Calculated properties

Ti3Pt4 in I4/mmm, +1.6% uniaxial strain along [100], other dimensions held by r²SCAN+SOC → density of states within about 0.2 eV of the Fermi energy 0.704 states/eV per atom
tetragonal Ag₂Au in I4/mmm, No. 139, +3% biaxial strain in the (001) plane, other dimensions held by HSEsol+SOC → density of states within about 0.2 eV of the Fermi energy 0.208 states/eV per atom, avg. Fermi velocity vF 13.58 10⁵ m/s, E_strain 23.76 meV atom⁻¹, mean in-plane stress σ∥ (positive = tensile) 6.905 GPa
monoclinic WP₄ in C2/c, No. 15 by DFT-r2SCAN → density of states within about 0.2 eV of the Fermi energy 0.084 states/eV per atom
tetragonal Au₅AgAl in P4/mmm, No. 123 by PBEsol+D3(BJ) (remark: doubtful) → density of states within about 0.2 eV of the Fermi energy 0.326 states/eV per atom
tetragonal Zr₂Ga in I4/mcm, No. 140 by DFT-PBEsol → density of states within about 0.2 eV of the Fermi energy 0.974 states/eV per atom
Zr2Ta2Cu in I4/mmm by DFT-r2SCAN → density of states within about 0.2 eV of the Fermi energy 1.075 states/eV per atom, direction-averaged ωp 4.656 eV, in-plane Drude plasma frequency 5.071 eV, Drude ħω_p (c-axis component) 3.689 eV, direction-averaged ρλ 9.717 10⁻¹⁶ Ω m², basal-plane resistivity scaling figure of merit (ρ0λ) 8.068 10⁻¹⁶ Ω m²
tetragonal RhCu₂Al₄ in I4/mmm, No. 139 by DFT-HSE06 → density of states within about 0.2 eV of the Fermi energy 0.230 states/eV per atom
V2CGe in P63/mmc by DFT-HSE06 → density of states within about 0.2 eV of the Fermi energy 0.358 states/eV per atom
monoclinic Mn₅Mo in C2/m, No. 12 by DFT-PBEsol → density of states within about 0.2 eV of the Fermi energy 1.576 states/eV per atom, spin polarisation in the vicinity of the Fermi level 44.25 %, G_Hill 83.68 GPa, Hill Young's modulus EH 226.1 GPa, maximum spin magnetic moment on a single atom 1.539 μB, Voigt-Reuss-Hill Poisson ratio ν_VRH 0.351
orthorhombic NiAg₅ in Cmmm, No. 65, +0.75% biaxial strain in the (001) plane by LDA (VWN) → density of states within about 0.2 eV of the Fermi energy 0.391 states/eV per atom
Pd2Cu2Zn in I4/mmm by SCAN → density of states within about 0.2 eV of the Fermi energy 0.239 states/eV per atom
cubic TaNbW₂ in Fm3̄m, No. 225 by PBEsol+SOC → density of states within about 0.2 eV of the Fermi energy 0.683 states/eV per atom, avg. Fermi velocity vF 6.846 10⁵ m/s